{"formula": "initially bare m-HfO2(-111) in which O has been exchanged for S, 5.3 per nm²", "case": "recoil ejection of HfS from the surface, HfS (bridging ligands included) given a 19.02 eV kick normal to and out of the surface, 3 Hf-O, 2 Hf-S and 1 S-Hf bonds to the surface, Hf lying 1.44 Å below the top atom, 1.31 nm² lateral cell, 0 K, one MD run, desorbing fragment = kicked atoms with retained ligands, minus any that broke loose", "xc": "r2SCAN molecular dynamics", "remark": "may be off, as the trajectory didn't conserve energy well", "kinetic energy of the departing fragment along the normal (at 13.92 fs) [eV]": 17.11, "kinetic energy of the departing fragment along the normal (at 25.35 fs) [eV]": 14.85, "kinetic energy of the departing fragment along the normal (at 39.99 fs) [eV]": 12.64, "kinetic energy of the departing fragment along the normal (at 56.08 fs) [eV]": 10.73, "kinetic energy of the departing fragment along the normal (at 72.29 fs) [eV]": 9.05, "kinetic energy of the departing fragment along the normal (at 90.06 fs) [eV]": 7.37}
{"formula": "fluorinated α-Al2O3(0001), with 15.3 bridging F per nm², then modified (O replaced by 2 F: 2.9 per nm²)", "case": "recoil ejection of AlF from the surface, single trajectory, 6.767 eV kick to the whole AlF group along the outward normal (5 Al-F surface bonds, Al 1.35 Å below the topmost atom), 1.37 nm² cell at 0 K, fragment taken as the kicked atoms with the ligands they carried, less any lost on the way", "xc": "r2SCAN molecular dynamics", "remark": "may be off, as the trajectory didn't conserve energy well", "kinetic energy of the departing fragment along the normal (at 164.28 fs) [eV]": 0.67, "kinetic energy of the departing fragment along the normal (at 221.28 fs) [eV]": 0.10}